DFT results

| formula | space group | case | theory | remark | result |
|---|---|---|---|---|---|
| a-Al$_{2}$O$_{3}$ with a surface OH coverage of 7.2 per nm² | - | reaction O-H* + Ru(EtCp)2 → O-Ru(EtCp)* + EtCpH (Ru(EtCp)2 = bis(ethylcyclopentadienyl)ruthenium) at a full inhibitor layer of acetylacetone (enol) (bound by Hacac + OH* → C5H7O2* + H2O; 3.6 per nm²), 1.11 nm² supercell | ωB97M-V//r2SCAN+rVV10 | not checked against measurements; from a constrained structure, not a true saddle; one patch of a glass that a learned potential made; the slab has a lower form | transition-state energy relative to the separated reactants 3.98 eV; shift of the transition-state energy by the inhibitor, inhibited less uninhibited surface, each at its best site 2.95 eV |
| a Si dangling bond (backed by two O and one Si) near the interface of SiO2 on Si(110) | - | 1.4 Å into the amorphous SiO2 from interface 1, total charge 0, reaction: Si• + H2O → Si-OH + H | HISS | one path at one site in one model; the released atom ends up bonded, not free; an end point may not be fully relaxed; more than one step, with one saddle converged; not checked against measurements | ΔE$_{TS}$ vs. DB⁰ + H$_{2}$O(g) 0.48 eV |
| amorphous In-Ga-Zn oxide (In:Ga:Zn = 4:2:3) | - | Ga atom (bonded to 5 O at 1.83 to 2.08 Å), defect-free, quenched sample 6 | HSE06 on r2SCAN geometries | such values missed their lab check; a learned potential made the glass | gallium-71 quadrupolar coupling C_Q -14.0 MHz |
| amorphous 1:2:1 indium-gallium-zinc oxide | - | O atom (bonded to 2 In and 1 Ga at 1.90 to 2.18 Å), pristine, quenched model 2 | r2SCAN | such values missed their lab check; a learned potential made the glass | ¹⁷O quadrupolar coupling constant C_Q 3.79 MHz; asymmetry parameter η of the electric field gradient tensor 0.58 |
| Si-Ge bond-breaking step in wet etching of SiGe (modeled by the SiH$_{2}$(OH)-GeH$_{3}$ cluster) by liquid water | - | +3 explicit H2O, pure H2O, associative | PBE0-D3(BJ)/SMD//B3LYP-D4 | this method missed its lab check | G(reactant complex) − G(separated reactants) at 25 °C 10.6 kJ/mol; Gibbs free energy of the first intermediate (adduct) relative to the separated reactants at 25 °C 87.5 kJ/mol; Gibbs free energy of the second intermediate (bond cleaved, new group on the central atom) relative to the separated reactants at 25 °C 53.0 kJ/mol; Gibbs free energy of TS3 (2 H transfers) relative to the separated reactants at 25 °C 57.2 kJ/mol; product-complex free energy at 25 °C, referenced to the free reactants -62.1 kJ/mol |
| amorphous 1:4:1 indium-gallium-zinc oxide | - | Ga atom (bonded to 5 O; 3.99 Å from the defect) at interstitial H (charge -1; as H on metal; nearest metals Zn at 1.6 Å, Ga at 1.8 Å, Ga at 2.7 Å, Ga at 3.4 Å and Ga at 3.4 Å) | r2SCAN | not checked against measurements; a learned potential made the glass; usually not the lowest form at this charge; without the cell's charged background, about 0.2 eV higher per unit of positive charge; with the core hole its sign may differ | initial-state Ga 1s core-level binding energy shift relative to the Ga average in the defect-free film -0.43 eV; defect-induced initial-state shift in the Ga 1s binding energy of the same atom -0.01 eV |
| amorphous SiCN:H dielectric whose H atomic fraction is 39% (represented by Si$_{36}$N$_{22}$C$_{28}$H$_{54}$) | - | reaction Si-H + NH3 → Si-NH2 + H2 of one molecule with one Si-H bond, at the bond with the lowest TS energy found | rev-vdW-DF2 on r2SCAN+rVV10 geometries | barely checked against measurements; the glass is a bond-switching model; probably about 0.2 eV too low, to judge by coupled cluster on molecules | transition-state energy above the molecule's lowest state beside the bond 1.15 eV |
| decomposition of CH$_{2}$CC* to CH$_{2}$* + C2* on the Si-terminated (10-11) facet of hexagonal-phase MoSi$_{2}$ | - | - | optB88-vdW//rev-vdW-DF2 | not checked against measurements | ΔE of reaction with adsorbates at infinite separation 0.16 eV |
| LiPt | P-6m2 | - | r2SCAN | not checked against measurements | area fraction of open FS sheets 80 %; fraction of the total Fermi surface area in closed electron pockets 21 % |
| an O vacancy near the interface of amorphous SiO2 on amorphous InGaZnO4 | - | 0.7 Å into the amorphous InGaZnO4 from interface 2, total charge +1, reaction: H in the O vacancy → the vacancy + H on a nearby anion | r2SCAN + transition-state theory with a kT/h prefactor | one path at one site in one model; the products have a lower arrangement; not checked against measurements | log10 of the reverse-reaction rate per second with zero-point vibrational energy correction, 125 °C 3.3; log10 of the reverse-reaction rate per second with zero-point vibrational energy correction, 400 °C 7.4 |
| Pca2_1 Hf$_{0.5}$Zr$_{0.5}$O$_{2}$ (100) slab in vacuum (2 cation layers) | - | c-axis polarization, alternating hafnium and zirconium planes, H$_{2}$O uptake of 2 per 26 Å² per side | r2SCAN+rVV10 | not checked against measurements | average Bader charge on the cations of cation plane 1, counting from the surface with positive polarization charge 2.66 e; average Bader charge on the cations of cation plane 2, counting from the surface with positive polarization charge 2.66 e |
| iridium | Fm-3m | isolated 1.09 nm thick (110) slab, d = 8 ML, current parallel to [1-10], T = 300 K | PBEsol + non-self-consistent spin-orbit coupling on rescaled r2SCAN geometries | not checked against measurements; a lower magnetic state may have been missed; functionals differ widely on its moments | ballistic conductance per unit width G/W 18.8 G₀/nm; G$_{ballistic}$/A 1.35 ×10¹⁵ S/m²; ballistic G/A as a fraction of the bulk value 0.693; ratio of electrical conductivity to that of the bulk for a common constant relaxation time 0.476 |
| Ca-substituted rocksalt MgO (4 Ca_Mg per 16-f.u. cell) | - | one SQS realization, zero-stress geometry, s.g. P1, a ≤ b ≤ c in pseudocubic notation | r2SCAN+rVV10 | this method missed its lab check | polar soft-mode frequency ω$_{SM}$ along a 311 1/cm; soft-mode frequency along the b axis 162 1/cm; soft phonon frequency for polarization along c 249 1/cm; Δε$_{soft}$/ε$_{ion}$ along a 0.07; soft-mode share of the b-axis lattice permittivity 0.21; soft-mode fraction of the ionic dielectric constant along c 0.21 |
| ferroelectric orthorhombic hafnium oxide | - | Si-for-Hf substitution (SiHf), ground-state configuration in each charge state | HSE06 | the supercell may bias an open shell's anisotropy; not checked against measurements | formation enthalpy change ΔH$_{f}$ of the defect (q = -1, E$_{F}$ = E$_{VBM}$) at -1.5% hydrostatic volumetric strain 61 meV; formation enthalpy change ΔH$_{f}$ of the defect (q = -1, E$_{F}$ = E$_{VBM}$) at +1.5% hydrostatic volumetric strain -70 meV; E$_{form}$(ε$_{biax}$ = -2%) − E$_{form}$(ε$_{biax}$ = 0), (001) plane, q = -1, E$_{F}$ = E$_{V}$ 45 meV; E$_{form}$(ε$_{biax}$ = +2%) − E$_{form}$(ε$_{biax}$ = 0), (001) plane, q = -1, E$_{F}$ = E$_{V}$ -185 meV; change in defect formation energy at -1% strain under uniaxial stress along [100], charge state -1, Fermi level at the VBM -2 meV; change in defect formation energy at +1% strain under uniaxial stress along [100], charge state -1, Fermi level at the VBM -5 meV |
| tungsten trioxide | P2$_{1}$/c | H at an interstitial site (H$_{i}$) | DD-RSH-CAM | - | shortest H–O separation, defect charge +1 0.98 angstrom; shortest H–O separation, defect charge 0 0.96 angstrom |
| excess Mo atom dissolved in porous OSG (SiCOH) at two methyl groups per three Si | - | charge state q = 0, arithmetic mean over cells | HSE06 on r2SCAN geometries | not checked against measurements; the glass is a bond-switching model; a saddle is unconfirmed | migration barrier over 10 Å from the lowest-energy site 2.52 eV |
| the gas-phase dissociative electron attachment e⁻ + Nb(NtBu)(OH)2 → Nb(NtBu)(OH)⁻ + OH | - | - | ωB97M-V//ωB97X-D3(BJ) | not checked against measurements; a ground state's spin is unsure | thermochemical threshold at 0 K 4.51 eV |
| chlorine incorporated in place of oxygen in an amorphous Ga-Zn-O network (Ga-to-Zn ratio of 5 to 1) | - | at the oxygen site bound to gallium at 1.90 and 1.92 Å and to zinc at 2.01 and 2.12 Å prior to defect formation | r2SCAN | a learned potential made the glass; not checked against measurements; one site in one model | V_O filling energy per ½Cl$_{2}$ (charge 0 vacant, +1 occupied, ε$_{F}$ at the CBM, negative if energy is released) -1.11 eV; V_O filling energy per ½Cl$_{2}$ (charge +2 vacant, +1 occupied, ε$_{F}$ at the CBM, negative if energy is released) -2.21 eV |
| gas-phase reaction HI → H + I | - | - | optB88-vdW//PBE0-D3(BJ) | not checked against measurements | enthalpy of reaction at 298 K 295.9 kJ/mol |
| amorphous HfSiO4 | - | one H2 molecule, at one cell's lowest site, centred 2.63 Å from the nearest atom of the undisturbed glass, closest contact H to O 2.26 Å | rev-vdW-DF2 on r2SCAN+rVV10 geometries | not checked against measurements; a learned potential made the glass | binding energy of the dissolved species in the host (free gas as zero, negative if bound) -0.11 eV |
| Si2N2O | Cmc21 | vacancy of O, net spin 1 μB at charge +1 and 0 μB at charge 0 | r2SCAN | one charge is never the lowest (negative U); such energies were too low in their lab check | vertical emission energy for radiative electron capture at charge state +1 3.44 eV; E$_{abs}$ for hole photoemission to the valence band from q = +1 (vertical) 2.19 eV |
| gas-phase dissociation tBuOH → OtBu + H | - | parent molecule: tert-butanol | CCSD(T)//ωB97X-D3(BJ) | not checked against measurements | D_0 4.52 eV |
| otherwise H-passivated Si(001)-2×1 surface | - | reaction AsH2C(CH3)3(g) → AsHC(CH3)3* + H* (dissociative adsorption) at the two atoms of one dimer (bare Si and bare Si), 2.36 nm² surface cell | transition-state theory on r2SCAN+rVV10 | this method missed its lab check on barriers | log k (base 10, s⁻¹) referenced to the adsorbed state, T = 400 °C 10.1; log k (base 10, s⁻¹) referenced to the adsorbed state, T = 600 °C 10.8; log k (base 10, s⁻¹) referenced to the adsorbed state, T = 800 °C 11.2; log k (base 10, s⁻¹) referenced to the adsorbed state, T = 1000 °C 11.5 |
| atomic F adsorbate/Rh(211) system | - | - | rev-vdW-DF2 | - | adsorption-induced change in zero-point energy 0.04 eV; net charge of the adsorbed species by Bader analysis -0.60 e; ΔΦ (after minus before adsorption) at one adsorbate per 1.07 nm² 0.34 eV; highest harmonic wavenumber of the adsorbate 379 1/cm |
| gaseous TaMe3 | - | - | PBE0-D3(BJ) | a ground state's spin is unsure | dipole moment of the molecule, μ 0.13 D; E(HOMO) -4.69 eV; calculated HOMO–LUMO gap 3.47 eV; zero-point vibrational energy 263.9 kJ/mol; standard entropy S° at 298 K 395 J/(mol K); harmonic vibrational frequency of the most intense IR band 1149 1/cm |
| arsenic triselenide | C2/m | Ga-for-As substitution (GaAs), 4i Wyckoff site, 6 Se neighbours, mean distance 2.68 Å, chemical potentials set to the elemental phases | rev-vdW-DF2 with HSE06 band edges | not checked against measurements | formation energy for E$_{F}$ in the middle of the band gap -0.73 eV; thermodynamically stable charge state at E$_{F}$ = E$_{VBM}$ + E$_{g}$/2 0.00 e |
| gas-phase abstraction Ru(C6H6)(chd) + OH → Ru(cyclo[CH2CHCHCHCHCH])(C6H6) + H2O | - | chd: 1,3-cyclohexadiene | transition-state theory with Eckart tunneling on r2SCAN-D4//ωB97X-D3(BJ) | not checked against measurements; in ωB97M-V at 300 °C it's limited by collisions, so only an upper bound; part of the path wasn't followed, so the barrier may be higher; overstated, as the saddle lies below the reactants | log₁₀ of the rate coefficient in cm³ molecule⁻¹ s⁻¹ at 100 °C in the high-pressure limit -9.3; log₁₀ of the rate coefficient in cm³ molecule⁻¹ s⁻¹ at 200 °C in the high-pressure limit -9.2; log₁₀ of the rate coefficient in cm³ molecule⁻¹ s⁻¹ at 300 °C in the high-pressure limit -9.2; log₁₀ of the rate coefficient in cm³ molecule⁻¹ s⁻¹ at 400 °C in the high-pressure limit -9.1 |
| bare rutile TiO2(110) | - | C atom (in C3H9Si; bonded to 3 H and Si; C-Si 1.87 Å) of the adsorbed product of the step SiMe3(NMe2) → SiMe3* + NMe2*, coverage 0.87 per nm² | PBEsol ΔSCF on r2SCAN+rVV10 geometries | its lab check passed, but had no case like this; the product may have lower forms | C 1s XPS binding energy referred to the vacuum level of the surface before adsorption and calibrated to a single measured peak 289.75 eV |
| surface reaction WHOCl$_{3}$* + H* ⟶ WOCl$_{3}$* + H$_{2}$* on the W(110) slab | - | - | harmonic transition-state theory on RPBE//rev-vdW-DF2 | the barrier may be far too high, as the path may not begin at the reactant's lowest pose; only an estimate, as no saddle converged | log10 of the forward rate constant in s⁻¹ at 200 °C, per site at unit coverages 3.7; log10 of the forward rate constant in s⁻¹ at 300 °C, per site at unit coverages 5.4; log10 of the forward rate constant in s⁻¹ at 400 °C, per site at unit coverages 6.6; log10(k$_{rev}$/s⁻¹) at 300 °C, per site at unit coverages 5.6 |
| gaseous ZrCl4(SMe2) | - | name: tetrachloro(dimethyl sulfide)zirconium | ωB97M-V//ωB97X-D3(BJ) | - | Zr 4d weight in the excess-electron MO of the relaxed anion 73 %; Cl 3p weight in the excess-electron MO of the relaxed anion 15 %; fraction of the relaxed anion's excess-electron orbital outside the occupied free-atom shells 11 %; root-mean-square radius of the excess electron's orbital at the optimized anion geometry 1.7 angstrom |
| hydroxylated m-ZrO$_{2}$(-111) with 4.5 × 10¹⁴ bridging OH/cm² | - | MoO2Cl2 adsorbed on a full inhibitor layer of butanal (bound by butanal + H* → C4H9O*; 3.0 per nm²), 1.33 nm² supercell | transition-state theory on r2SCAN+rVV10 | not checked against measurements; it binds more strongly between the inhibitors; rates may be too high at low temperature; with estimated vibrations | Arrhenius E$_{des}$ for intact molecular desorption at 400 °C 1.42 eV; log10(ν$_{des}$ / s⁻¹) for desorption of the intact molecule at 400 °C 18.6; common logarithm of k$_{des}$ in s⁻¹ for the molecularly adsorbed species leaving intact at 250 °C 4.9; common logarithm of k$_{des}$ in s⁻¹ for the molecularly adsorbed species leaving intact at 400 °C 7.9; common logarithm of k$_{des}$ in s⁻¹ for the molecularly adsorbed species leaving intact at 550 °C 9.9 |
| two-atom system of uncharged Zn and Cd in free space | - | lowest electronic state found, unrestricted calculation | scalar-relativistic r2SCAN | - | total spin squared ⟨S²⟩ at an interatomic distance of 0.8 Å 2.01; total spin squared ⟨S²⟩ at an interatomic distance of 0.9 Å 2.02; total spin squared ⟨S²⟩ at an interatomic distance of 1 Å 2.01; total spin squared ⟨S²⟩ at an interatomic distance of 1.1 Å 2.07; total spin squared ⟨S²⟩ at an interatomic distance of 1.2 Å 2.01; total spin squared ⟨S²⟩ at an interatomic distance of 1.3 Å 2.01 |